DFT results

Formula & Symmetry & System & Theory & Remark & Result \\
\hline
YSi3 & I4/mmm & - & LDA & - & density of states within about 0.4 eV of the Fermi level 0.370 states/eV per atom \\
tetragonal PtRu & P4/mmm & (110) surface plane, 5.7 Å thin film & r²SCAN & - & surface energy 2.6 J/m² \\
Ni2ZrSnO6 & R3 & neutral Zr interstitial, 40-atom cell & r²SCAN & not the ground state & largest shift of a host atom 1.080 Å \\
Ag2CrGaF8 & Cmmm & - & PET-OMat-S (machine-learned potential) & - & lowest optical phonon at the zone centre (negative if imaginary) 45.54 cm⁻¹ \\
tetragonal In$_4$PdY$_5$ & P4/mmm & (110) surface plane, 7.4 Å thin film & HSE & - & calculated band gap 0.0 eV \\
hexagonal NiMoAs & P$\bar{6}$2m & P$_\text{As}$ center (3-fold site), 1 of 9 replaced & HSE & - & substitution energy -1.0 eV \\
rhombohedral Ga$_4$BAs$_4$Sb & R3m & neutral Sb$_\text{As}$ center (site 3 of 4), 40-atom supercell, referenced to the pure elements & LDA & doubtful: it includes the strain energy of another functional's geometry & defect formation energy 0.5 eV \\
trigonal SnInPd$_4$Ca$_2$ & P$\bar{3}$m1 & (10$\bar{1}$0) surface plane, 11.8 Å thin film & r²SCAN & - & density of states within about 0.2 eV of the Fermi level 0.496 states/eV per atom \\
monoclinic Zr$_2$FeAgF$_{11}$ & C2/m & - & mBEEF & - & largest spin moment on one atom 3.745 μB \\
CaZrP2 & R3m & (11-20) surface, 5.7 Å film & HSE & - & electron affinity 3.7 eV \\
ScO2 & C2/m & - & HSE & - & calculated widest gap near the Fermi level 5.231 eV; calculated gap between filled and empty levels 5.231 eV \\
tetragonal Ga$_2$Zn$_2$Y & I4/mmm & (100) surface plane, 12.1 Å thin film & vdW-DF3-opt2 & doubtful: it includes the strain energy of another functional's geometry & surface energy 1.2 J/m² \\
PtNi2Cu3Al6 & P4mm & Ag substituting for Ni (site 1 of 2), 1 in 8 & r²SCAN & - & substitution energy 1.7 eV \\
Mg2SiO4 & Cmc21 & Re substituting for Mg (4-fold site), 1 in 12 & r2SCAN+D3(BJ) & - & net spin moment of the cell 3 μB; largest spin moment on one atom 1.647 μB \\
monoclinic Al$_2$GaIn$_3$Te$_6$ & Cm & - & rev-vdW-DF2 & - & energy of formation -0.3 eV per atom \\
monoclinic CrUO$_4$ & P2$_1$/c & (001) surface plane, 5.3 Å thin film & HSE & doubtful & calculated band gap 2.9 eV \\
CrZnSF5 & P1 & Ga substituting for Zn (4-fold site), 1 in 4 & DD-r2SCANH & - & calculated widest gap near the Fermi level 3.928 eV; calculated gap between filled and empty levels 3.928 eV; net spin moment of the cell 11 μB; largest spin moment on one atom 2.600 μB \\
monoclinic ordered KTe$_{0.5}$S$_{1.5}$ & P2$_1$/c & Sb$_\text{Te}$ center, 1 of 4 replaced & GAM & - & net spin moment of the cell 1 μB; largest spin moment on one atom 0.156 μB \\
monoclinic Al$_2$AuAg$_7$Sb & Cm & - & HSE12s & - & calculated band gap 0.0 eV \\
trigonal CoPtGe & P3m1 & - & LDA & - & density of states within about 0.2 eV of the Fermi level 0.751 states/eV per atom; largest spin moment on one atom 0.000 μB \\
monoclinic In$_2$Au$_6$Pd & C2/m & (010) surface plane, 6.2 Å thin film & GGA-PBEsol & - & density of states within about 0.2 eV of the Fermi level 0.307 states/eV per atom \\
orthorhombic AlTi$_3$B$_4$ & Pmmm & In$_\text{Al}$ center, 1 of 4 replaced & r²SCAN & - & substitution energy 1.1 eV \\
trigonal Zr$_2$Hf$_3$S$_8$Te$_2$ & P$\bar{3}$m1 & P$_\text{S}$ center (site 1 of 4), 1 of 32 replaced & HSE06+D3(BJ) & - & substitution energy 2.1 eV \\
θ-TaN & - & Ni$_\text{Ta}$ center, 1 of 18 replaced & r²SCAN & - & density of states within about 0.4 eV of the Fermi level 0.130 states/eV per atom \\
PtZr$_2$Si$_2$Ge & - & (100) slab, slab thickness of about 8 Å, indexed in the ordered cell, Ge atoms nearest the surface replaced with Sn & r²SCAN & - & density of states within about 0.2 eV of the Fermi level 0.493 states/eV per atom \\
SnTeS4 & - & neutral Te-on-S antisite (next to 1 Sn and 2 Te) in a sheet, 36-atom cell & r²SCAN & doubtful & electron affinity 5.1 eV \\
zinc-blende MgSe & F$\bar{4}$3m & Cr$_\text{Mg}$ center, 1 of 27 replaced & PBEsol+DMFT & - & largest lasting moment of a d shell in the paramagnet 3.918 μB; largest instantaneous moment of a d shell 3.972 μB \\
Pd2AgSn & P4/mmm & Au substituting for Pd, 1 in 16 & r²SCAN & doubtful: it relaxed to a cell whose proportions differ from the given one's by over 8% & density of states within about 0.4 eV of the Fermi level 0.418 states/eV per atom \\
triclinic K$_2$B$_2$Se$_7$ & P$\bar{1}$ & neutral V$_\text{B}$ center, simulation box of 44 atoms & r²SCAN & - & net spin moment of the cell 1 μB; largest spin moment on one atom 0.290 μB \\
cubic La$_4$Po$_3$Te & Pm$\bar{3}$m & - & BEEF-vdW & - & volume 37 Å³ per atom \\
orthorhombic GaCu$_2$Pt$_5$ & Pbam & (100) surface plane, 5.4 Å thin film & PET-OMAD-S (machine-learned potential) & - & surface energy 2.0 J/m² \\
monoclinic CdTlRbSe$_2$ & C2/m & (010) surface plane, 8.8 Å thin film & HISS & - & calculated smallest direct gap 2.759 eV \\